First-principles data

Compound; Space group; Method; Result
Sc3MnSi3; No. 12; DFT (r2SCAN); "mean Sc Bader volume 11.8 Å^3; mean Mn Bader volume 15.3 Å^3; mean Si Bader volume 23.8 Å^3"
Li2Cu2HfTe4; No. 12; r2SCAN+rVV10; "mean Li Bader volume 4.2 Å^3; mean Cu Bader volume 14.6 Å^3; mean Hf Bader volume 14.8 Å^3; mean Te Bader volume 39.7 Å^3"
CrVO4-type titanium(III) phosphate; No. 63; r2SCAN+U; "mean Ti Bader volume 8.4 Å^3; mean P Bader volume 2.8 Å^3; mean O Bader volume 14.1 Å^3"
Ca2Y3Pt2; No. 12; DFT (r2SCAN); "mean Ca Bader volume 17.4 Å^3; mean Y Bader volume 26.5 Å^3; mean Pt Bader volume 41.9 Å^3"
PdPtZn; Cmcm; DFT (r2SCAN); "mean Pd Bader volume 15.1 Å^3; mean Pt Bader volume 17.8 Å^3; mean Zn Bader volume 10.2 Å^3"
CsHgPuS3; Cmcm; r2SCAN+rVV10; "mean Cs Bader volume 37.1 Å^3; mean Hg Bader volume 22.7 Å^3; mean Pu Bader volume 20.4 Å^3; mean S Bader volume 31.1 Å^3"
Pd5Bi2; No. 66; DFT (r2SCAN); "mean Pd Bader volume 17.0 Å^3; mean Bi Bader volume 20.9 Å^3"
Ca2CuPo4O10Cl2; P-1; r2SCAN+U; "mean Ca Bader volume 12.2 Å^3; mean Cu Bader volume 10.0 Å^3; mean Po Bader volume 20.0 Å^3; mean Cl Bader volume 30.9 Å^3; mean O Bader volume 15.5 Å^3"
Ba2PdCl6; No. 14; r2SCAN+rVV10; "mean Ba Bader volume 25.9 Å^3; mean Pd Bader volume 17.9 Å^3; mean Cl Bader volume 29.9 Å^3"
Ba2Zr7O16; No. 148; DFT (r2SCAN); "mean Ba Bader volume 21.9 Å^3; mean Zr Bader volume 10.2 Å^3; mean O Bader volume 13.4 Å^3"
C15H18ClNO4S; P21; r2SCAN+rVV10; "mean C Bader volume 8.7 Å^3; mean H Bader volume 6.6 Å^3; mean O Bader volume 16.2 Å^3; mean N Bader volume 10.0 Å^3; mean S Bader volume 26.7 Å^3; mean Cl Bader volume 31.9 Å^3"
C16H15ClN2O6; No. 2; r2SCAN+rVV10; "mean C Bader volume 9.2 Å^3; mean H Bader volume 5.4 Å^3; mean O Bader volume 15.7 Å^3; mean N Bader volume 10.8 Å^3; mean Cl Bader volume 31.4 Å^3"
Hf3Fe2Rh; No. 123; DFT (r2SCAN); "mean Hf Bader volume 13.8 Å^3; mean Fe Bader volume 17.2 Å^3; mean Rh Bader volume 20.8 Å^3"
NiIrSe4; No. 12; r2SCAN+rVV10; "mean Ni Bader volume 10.7 Å^3; mean Ir Bader volume 17.1 Å^3; mean Se Bader volume 21.7 Å^3"
olivine-type calcium thiosilicate; -; DFT (r2SCAN); "mean Ca Bader volume 13.8 Å^3; mean Si Bader volume 5.8 Å^3; mean S Bader volume 34.7 Å^3"
Hg2UCl5; I4/mmm; r2SCAN+rVV10; "mean Hg Bader volume 34.3 Å^3; mean U Bader volume 18.4 Å^3; mean Cl Bader volume 32.0 Å^3"
Na5InI6; No. 12; r2SCAN+rVV10; "mean Na Bader volume 10.4 Å^3; mean In Bader volume 30.3 Å^3; mean I Bader volume 55.0 Å^3"
MnPd5Al2; No. 139; DFT (r2SCAN); "mean Mn Bader volume 11.7 Å^3; mean Pd Bader volume 18.7 Å^3; mean Al Bader volume 5.5 Å^3"
MgCu4In; No. 216; DFT (r2SCAN); "mean Mg Bader volume 5.9 Å^3; mean Cu Bader volume 14.8 Å^3; mean In Bader volume 20.3 Å^3"
Pt3Ge; Imma; DFT (r2SCAN); "mean Pt Bader volume 16.8 Å^3; mean Ge Bader volume 11.2 Å^3"
SrMgAgZn2; No. 44; DFT (r2SCAN); "mean Sr Bader volume 20.2 Å^3; mean Mg Bader volume 8.5 Å^3; mean Ag Bader volume 31.6 Å^3; mean Zn Bader volume 25.8 Å^3"
Ti2MnRh3; Cmmm; DFT (r2SCAN); "mean Ti Bader volume 9.3 Å^3; mean Mn Bader volume 11.1 Å^3; mean Rh Bader volume 19.0 Å^3"
CaY2Ag2Al7; No. 166; DFT (r2SCAN); "mean Ca Bader volume 14.5 Å^3; mean Y Bader volume 17.0 Å^3; mean Ag Bader volume 25.6 Å^3; mean Al Bader volume 19.4 Å^3"
BaSe3; P-421m; r2SCAN+rVV10; "mean Ba Bader volume 26.2 Å^3; mean Se Bader volume 28.8 Å^3"
K3RhF6; C2/m; DFT (r2SCAN); "mean K Bader volume 19.7 Å^3; mean Rh Bader volume 11.9 Å^3; mean F Bader volume 15.9 Å^3"
CaLa3Al2; No. 26; DFT (r2SCAN); "mean Ca Bader volume 17.1 Å^3; mean La Bader volume 28.7 Å^3; mean Al Bader volume 40.1 Å^3"
AgCu2O4; No. 88; DFT (r2SCAN); "mean Ag Bader volume 14.0 Å^3; mean Cu Bader volume 9.1 Å^3; mean O Bader volume 10.8 Å^3"
Fe2Si2O7; No. 14; r2SCAN+U; "mean Fe Bader volume 9.4 Å^3; mean Si Bader volume 2.8 Å^3; mean O Bader volume 17.8 Å^3"
Sc4IrCu2Ga; R-3m; DFT (r2SCAN); "mean Sc Bader volume 11.1 Å^3; mean Ir Bader volume 29.3 Å^3; mean Cu Bader volume 20.0 Å^3; mean Ga Bader volume 24.9 Å^3"
FrMgSbTe3; No. 11; r2SCAN+rVV10; "mean Fr Bader volume 44.9 Å^3; mean Mg Bader volume 7.4 Å^3; mean Sb Bader volume 25.9 Å^3; mean Te Bader volume 50.3 Å^3"
PdTiO4; No. 65; DFT (r2SCAN); "mean Pd Bader volume 10.6 Å^3; mean Ti Bader volume 6.9 Å^3; mean O Bader volume 11.4 Å^3"
Sr3Nb4O12; No. 204; DFT (r2SCAN); "mean Sr Bader volume 15.9 Å^3; mean Nb Bader volume 9.4 Å^3; mean O Bader volume 13.9 Å^3"